DFT results

[CCSD(T)//ωB97X-D3(BJ)] the gas-phase dissociative electron attachment e⁻ + CF3CH=CHF → CHFCHCF2 + F⁻, parent molecule: (E)-1,3,3,3-tetrafluoropropene (remark: not checked against measurements): thermodynamic energy threshold E_thr at 0 K = 1.69 eV